Computed values

## Nb5W4 (I4/mmm, no. 139)
r2SCAN results
average volume per atom: 16.9 Å³ per atom

## W5SiB2 (I4/mcm)
r2SCAN results
reflectance at 450 nm: 49 %
reflectance at 550 nm: 64 %
reflectance at 633 nm: 69 %
reflectance at 650 nm: 70 %

## Cs2Pu3O8(TeO3)2 (P-1, no. 2)
r2SCAN results
a-axis hole mass mh,a: 2.2 mₑ

## alpha′-Ca(BH4)2 (I-42d, no. 122)
r2SCAN results
E_above_hull: 27 meV/atom
cohesive energy per atom: 3.39 eV per atom
calculated density: 1.05 g/cm^3
experimental value: Ca(BH4)2 (phase not stated): density 1.069 g/cm³

## Co4AuSe8 (F-43m, no. 216)
r2SCAN results
C11: 92.2 GPa
C12: 63.8 GPa
C44: 20.4 GPa

## SrMgSnSe4 (Fdd2, no. 43)
HSE06 results
calculated band gap: 2.85 eV
experimental value: SrMgSnSe4 (orthorhombic): band gap 1.8 eV

## Mg2RhIr (Fm-3m, no. 225)
r2SCAN results
real dielectric function ε1(633 nm): -8.2
imaginary dielectric function ε2(633 nm): 9.1

## ordered FrGaSe0.5S1.5 (P1, no. 1)
r2SCAN+rVV10 shifted to the HSE06 gap results
refractive index in the long-wavelength limit: 2.05
electronic part of the relative permittivity (εel): 4.18
589 nm refractive index: 2.11
long-wavelength birefringence: 0.123
589 nm birefringence: 0.137
Abbe no.: 21